Ba2 In1 Sn6 (space group P-3m1) by r2SCAN -> unscreened plasma energy of free electrons 4.48 eV, least unscreened plasma energy over polarisations 2.65 eV, lowest plasmon 11.33 eV, plasmonic quality −ε1/ε2 at 633 nm 0.17, sunlight absorbed by an opaque piece 36 %, daylight through a 10 nm film 22 %
V2CSe2 (space group R-3m) by r2SCAN+rVV10 -> nearest neighbours (V–C) 2.09 Å, nearest neighbours (V–Se) 2.49 Å
Ta2Ru5SnB2 (space group P4/mbm) by r2SCAN -> field gradient Vzz (Ta) 14.3 ×10²¹ V/m², field gradient's asymmetry (Ta) 0.86, quadrupole coupling size (Ta) 1096 MHz, highest NQR line (Ta) 216 MHz, field gradient Vzz (Sn) 8.15 ×10²¹ V/m², field gradient's asymmetry (Sn) 0.00
monoclinic Ba2MgSi2O7 by r2SCAN -> mean Bader basin volume (Ba) 24.8 Å³, mean Bader basin volume (Mg) 5.1 Å³, mean Bader basin volume (Si) 2.8 Å³, mean Bader basin volume (O) 17.0 Å³
F2 O4 V3 (space group P-1) by r2SCAN+U -> shear modulus 83.1 GPa, Young's modulus 216 GPa, Poisson ratio 0.30, density 4.45 g/cm³, hydrostatic bulk modulus 180 GPa, universal anisotropy index 0.97
Al1 Zn1 (space group R-3m) by r2SCAN -> formation energy 0.03 eV/atom
Hg1 Ir2 S4 (space group Fd-3m) by r2SCAN shifted to the HSE06 gap -> refractive index at long wavelengths 3.21, electronic permittivity 10.3, refractive index at 589 nm 3.83, onset of direct absorption at 1 per μm 2.14 eV, theoretical onset above band gap 0.27 eV, onset of direct absorption at 10 per μm 2.38 eV
Ag1 Pt1 Zn2 (space group Fm-3m) by r2SCAN (remark: metallic, and in good metals electrons carry most of the heat) -> bulk over shear modulus 4.62, longitudinal sound speed 3.98 km/s, transverse sound speed 1.63 km/s, mean sound speed 1.85 km/s, Debye temperature 224 K, minimum lattice thermal conductivity 0.67 W/(m K)
Na2NpO3 (space group C2/m) by r2SCAN -> formation energy -2.67 eV/atom
B2 Ca2 In1 Rh5 (space group P4/mbm) by r2SCAN -> interband ε2 (3 eV) 11, interband ε2 (5 eV) 7.4
Pd1 Rh5 Sc6 (space group Immm) by r2SCAN -> mean Bader basin volume (Sc) 10.2 Å³, mean Bader basin volume (Rh) 23.4 Å³, mean Bader basin volume (Pd) 22.8 Å³
C3H5N5O3Zn (space group Cc) by HSE06 -> theoretical band gap 6.24 eV
Bi1 Cr2 O6 Sc1 (space group R3) by r2SCAN+U -> theoretical band gap 2.64 eV
Br9 Cs3 Sn2 Sr1 (space group P-3m1) by r2SCAN+rVV10 -> mean Bader charge (Cs) 0.89 e, mean Bader charge (Sr) 1.55 e, mean Bader charge (Sn) 1.21 e, mean Bader charge (Br) -0.74 e
N1 Re2 (space group P63/mmc) by r2SCAN -> resistivity times mean free path along worst axis 13.1 ×10⁻¹⁶ Ω m²
Cs1 Ni1 Se3 Th1 (space group P-1) by r2SCAN+rVV10 -> band centre from the valence band top (filled shells, Th 5f) -1.98 eV, electrons per atom (filled shells, Se 4p) 4.7, band centre from the valence band top (filled shells, Se 4p) -2.93 eV